CuAu-type As$_2$GaIn, arsenic–indium divacancy ($\mathrm{Vac_{As}}$–$\mathrm{Vac_{In}}$), alternating In and Ga (001) planes (real alloy largely random), charge state 0 by r²SCAN (remark: such values missed their lab check, which had only other elements; one k-point can split like atoms by about 0.3 eV) → In 3d initial-state CLS (binding-energy scale, perfect-crystal reference) of one atom at a distance of 3.6 Å from the defect centre 0.74 eV, initial-state contribution to the Ga 2p XPS binding-energy shift from the pristine crystal, averaged over 2 atoms 3.7 Å from the defect centre 0.55 eV, Ga 2p initial-state CLS (binding-energy scale, perfect-crystal reference) of one atom at a distance of 4.2 Å from the defect centre -0.18 eV, initial-state contribution to the In 3d XPS binding-energy shift from the pristine crystal, averaged over 2 atoms 4.2 Å from the defect centre -0.15 eV, In 3d initial-state CLS (binding-energy scale, perfect-crystal reference) of one atom at a distance of 5.0 Å from the defect centre -0.18 eV, initial-state contribution to the Ga 2p XPS binding-energy shift from the pristine crystal, averaged over 2 atoms 5.2 Å from the defect centre -0.30 eV
the reaction Ni(CO)4* → Ni(CO)3* + CO* on Al/Ni-terminated NiAl(110) precovered with 4.3 C2H5 per nm², 0.94 nm² cell by r2SCAN+rVV10//rev-vdW-DF2 (remark: the same calculation in rev-vdW-DF2 missed its lab check on clean surfaces' barriers; the layer rearranges into a higher form than its reference, and a lower one may exist) → activation energy (E$_a$) relative to the adsorbed reactant state 0.33 eV, saddle-point energy with respect to the gaseous reactant -0.25 eV
the reaction RhCl(CO)2* + Zn* → Rh(CO)2* + ZnCl* on Rh(111) by RPBE//rev-vdW-DF2 (remark: this method puts whole depositions too far uphill) → reaction energy at infinite separation of the adsorbed species -0.38 eV
c-BN, interstitial magnesium diffusion, path: the lowest for long-range travel, charge +2 by PBEsol (remark: not checked against measurements) → activation energy for migration 1.35 eV, ΔV$_m$ (> 0 if the migration barrier rises under compression) 3.4 Å^3, strain derivative of the migration barrier for biaxial strain in the (001) plane (tensile positive) -127 meV/%, min. dE_m/dε over orientations (uniaxial stress ∥ [110], tensile ε > 0) -196 meV/%, highest change in migration barrier per unit tensile strain over all orientations, uniaxial stress along [110] 68 meV/%
gas-phase dissociative electron attachment e⁻ + guan → CH3CHNC(N(CH3)2)NCH(CH3)2⁻ + CH3, parent molecule: the neutral radical of the N,N'-diisopropyl-2-dimethylamidoguanidinato ligand by r2SCAN-D4//ωB97X-D3(BJ) (remark: not checked against measurements) → 0 K thermochemical threshold energy 0.77 eV
Nb adatom on free-standing graphene with a 21.8° tilt grain boundary of pentagon-heptagon pairs by rev-vdW-DF2 on r2SCAN+rVV10 geometries (remark: not checked against measurements) → permeation barrier across the sheet, referenced to the landing site 3.92 eV
bare non-crystalline InGaZnO$_4$, surface O atom (bonded to 2 Zn, and to Cl of the adsorbate; 0.9 Å below the adsorbate-free surface's top heavy atom) beside reacted Cl2 (split into Cl (on Zn) and Cl (on O and Zn)), adsorbed at a surface density of 0.86 × 10¹⁴ per cm² by r2SCAN on r2SCAN+rVV10 geometries (remark: one small patch, and a learned potential made the glass; other products may be lower; less sure, as electrons probably drifted into a level that the hole pulls down) → Bader charge on O in the core-hole state, including the charge of the hole -0.56 e
the gas-phase dissociative ionization e⁻ + SnCl3(OSiMe3) → SnCl3⁺ + OSiMe3 + 2 e⁻ by ωB97M-V//ωB97X-D3(BJ) (remark: not checked against measurements) → 0 K thermochemical threshold energy 12.55 eV
pristine Ru(0001), reaction MoCl5 → MoCl4* + Cl* at a full inhibitor layer of butanethiol (bound by BuSH → C4H9S* + ½ H2; 5.7 per nm²), slab cell with a surface area of 1.57 nm² by rev-vdW-DF2//r2SCAN+rVV10 (remark: not checked against measurements; the inhibitors move aside, over an unknown barrier) → reaction energy from the separated reactants to the adsorbed products -1.22 eV
polar orthorhombic (Pca21) ZrO$_2$ with Zn on 9.38% of the cation sites and compensating vacancies on 4.69% of the O sites, no applied stress, random alloy modelled by one Zr$_{29}$Zn$_3$O$_{61}$ SQS, single-domain, axis convention: 1 the longest axis, 3 parallel to P on the fluorite-referenced branch by r²SCAN (remark: not checked against measurements) → piezoelectric charge coefficient (d33) -0.8 pm/V, piezoelectric charge coefficient (d31) -1.6 pm/V, piezoelectric charge coefficient (d32) -2.9 pm/V, piezoelectric charge coefficient (d15) -2.8 pm/V, piezoelectric charge coefficient (d24) 9.4 pm/V, thin-film piezoelectric coefficient d33,f along c, substrate-clamped -2.42 pm/V
monoclinic HfO$_2$, barium substitutional on hafnium, total spin moment of 1 μB in the -1 charge state and 0 μB in the -2 charge state by DD-r2SCAN (remark: one charge is never the lowest (negative U); the host also self-traps holes; such values missed their lab check) → emission bandwidth at 0 K for hole capture by a center of charge -2 0.44 eV
single W atom on freestanding pristine monolayer 1H-TaS$_2$, at its most stable site by rev-vdW-DF2 → Hirshfeld magnetic moment of W 0.00 μB, total spin magnetic moment 0 μB
perovskite SrTiO$_3$:In,F (1 In_Ti + 1 F_O per 8 f.u.), lowest-energy config. found, stress = 0, SG P1, pseudocubic a ≤ b ≤ c by r2SCAN+rVV10 (remark: this method missed its lab check; the cell is polar, so this may be a frozen ferroelectric's response; omits the quantum motion that keeps real SrTiO3 non-polar) → soft TO mode frequency for E ∥ a 124 cm⁻¹, frequency of the soft mode polarized along b 65 cm⁻¹, soft-mode frequency along the c axis 127 cm⁻¹, fractional soft-mode contribution to ε$_{ion}$ along a 0.19, Δε$_{soft}$/ε$_{ion}$ along b 0.18, fraction of the c-axis ionic permittivity due to the soft mode 0.10
gas-phase reaction MoF6 + Si(NH2)4 → Mo(NHSi(NH2)3)F5 + HF, second reactant: a molecular model of an amino group; surface modeled: silicon nitride by r2SCAN-D4//ωB97X-D3(BJ) (remark: not checked against measurements) → enthalpy change from reactants to products at 298 K 19.0 kJ mol⁻¹
dimerized Si(100)-(2×1) surface saturated with one H atom per dimer atom, reaction Si-H* + SiHCl3 → Si-SiHCl2* + HCl, slab cell with a surface area of 1.18 nm² by HSE06-D3(BJ)//r2SCAN+rVV10 (remark: not checked against measurements) → reaction energy from the separated reactants to the adsorbed products 0.15 eV, ΔE$_{rxn}$ (separated reactants → separated products) 0.33 eV, energy cost of desorbing the volatile by-product 0.18 eV
WF$_6$ adsorbed on amorphous Si$_3$N$_4$ (NH$_2$: 4.3 nm⁻², NH: 4.3 nm⁻²), non-dissociative adsorption, θ = 0.86 nm⁻² by HSE06-D3//r2SCAN+rVV10 (remark: not checked against measurements; partly dissociated, with a bond stretched by over 18%; one small patch, and a learned potential made the glass; the surface is metastable, as it has a lower form) → adsorption energy, defined as E(adsorbate/surface) − E(surface) − E(free adsorbate) -1.27 eV
the gas-phase dissociative electron attachment e⁻ + Ni(dmamp) → Ni + dmamp⁻, dmamp: 1-dimethylamino-2-methyl-2-propoxo by PBE0-D3(BJ)//ωB97X-D3(BJ) (remark: not checked against measurements; the double hybrid and the other functionals disagree) → 0 K thermochemical threshold energy 1.68 eV
OH-terminated amorphous Al$_2$O$_3$ (7.2 OH nm⁻²), Mo(C6H6)2 adsorbed on a full inhibitor layer of bis(dimethylamino)dimethylsilane (bound by SiMe2(NMe2)2 + H* → SiC4H12N* + C2H7N; 1.8 per nm²), less one molecule per cell,, slab cell with a surface area of 1.11 nm² by optB88-vdW//r2SCAN+rVV10 (remark: not checked against measurements; a structure isn't fully relaxed; one patch of a glass that a learned potential made; the slab has a lower form) → adsorption energy for molecular (undissociated) adsorption, negative if favourable -1.23 eV
Al$_3$Ru$_2$ (#139), V_Ru-V_Al divacancy by PBEsol + transition-state theory with r2SCAN vibrations (remark: the same calculation in r2SCAN missed its lab check on diffusion in compounds; a lower path may exist; uses lower magnetic states in which it wasn't relaxed) → log₁₀ of the defect's own diffusivity parallel to c (cm²/s, not multiplied by defect concentration) at 300 °C -22.0
gaseous ReBr2, name: rhenium dibromide by ωB97M-V//ωB97X-D3(BJ) → Br 4p character of the orbital vacated on vertical ionization 56 %, Re 5d character of the orbital vacated on vertical ionization 43 %, RMS radius of the orbital vacated by vertical ionization 2.2 Å
anatase TiO2 with 1 Al for Ti and 1 V for Ti in 8 formula units, lowest arrangement found, stress-free, space group P2 by r2SCAN+rVV10 (remark: not checked against measurements) → maximum displacement of oxygen atoms from their ideal sites 0.11 Å
amorphous mixed oxide of indium, gallium and zinc in the atomic proportions 2:1:3, Zn atom (bonded to 4 O at 1.89 to 2.16 Å), quenched sample no. 1, free of defects by r²SCAN (remark: such values missed their lab check; a learned potential made the glass) → ⁶⁷Zn quadrupolar coupling constant C_Q 33.8 MHz, asymmetry parameter η of the electric field gradient tensor 0.78
β-phase ZrF$_4$(100), reaction Zr* + 4 F* + 4 Sn(acac)2(g) → Zr vacancy + Zr(acac)4(g) + 4 SnF(acac)(g) at a top Zr atom (originally bonded to 6 F), A = 1.54 nm² per surface cell by rev-vdW-DF2//r2SCAN+rVV10 (remark: r2SCAN+rVV10 missed its lab check on which materials etch) → overall reaction energy per atom removed 1.96 eV
AlH3(N(CH3)3) adsorbed on Al-terminated RuAl(100) precovered with 1.9 tmm per nm², 1.07 nm² cell, tmm: trimethylenemethane by r2SCAN+rVV10//rev-vdW-DF2 (remark: the same calculation in rev-vdW-DF2 missed its lab check on clean surfaces) → energy of adsorption (negative = exothermic) -2.36 eV, coverage-induced change in adsorption energy from the clean surface (positive if weaker) -0.03 eV